Computed values

| Crystal | Symmetry | Theory | Enthalpy of mixing ΔH_mix from the Pmm2 end members CsRbMgCdSb2 and CsKMgCdSb2 [meV atom⁻¹] |
|---|---|---|---|
| ordered Cs0.5K0.25Rb0.25Mg0.5Cd0.5Sb | Fmm2, #42 | LDA | -0.108 |